Computed values

Formula  Space group  Theory  Result
orthorhombic EuI4Rb2  Pbam, orthorhombic  DFT-HSE06  theoretical energy band gap 3.4 eV
tetragonal MgMn4Pd15  P4/mmm, tetragonal  DFT-r2SCAN  largest sphere-integrated spin magnetic moment 4.19 μB
Hf3C2S  P63/mmc  DFT-r2SCAN  Im ε_inter at ħω = 3 eV 6.1; Im ε_inter at ħω = 5 eV 8.9
monoclinic TlInCr2O8·2H2O  C2/m, monoclinic  r2SCAN with spin–orbit coupling  valence-band spin splitting 0.00 meV; valence-band spin-splitting constant 0.00 eV Å; spin-splitting energy ΔE (CB) 0.00 meV; spin-splitting coefficient α for conduction electrons 0.00 eV Å
trigonal MoNpO6Tl  P-31c, trigonal  DFT-r2SCAN  local magnetic moment on Np 1.76 μB
monoclinic BaF10Sn2  C2/c, monoclinic  r2SCAN shifted to the HSE06 gap  direct-transition absorption onset at α = 1 × 10⁴ cm⁻¹ 7.06 eV; theoretical absorption onset energy minus bandgap 0.14 eV; direct-transition absorption onset at α = 10 × 10⁴ cm⁻¹ 7.55 eV; α_dir(589 nm) 0.00 per μm; ideal solar cell efficiency for a 0.5 μm thick absorber with direct absorption only 0.0 %
monoclinic C2Mn17Sc2  C2/m, monoclinic  DFT-r2SCAN  shortest Mn–C bond length 1.91 angstrom; shortest Mn–Mn bond length 2.47 angstrom; shortest Sc–C bond length 2.47 angstrom
cubic Cd3Zr  Pm-3m, cubic  DFT-r2SCAN  L* 70; a* value 0.00; CIELAB b* (+ yellow, − blue) 4; chroma (C*ab) 4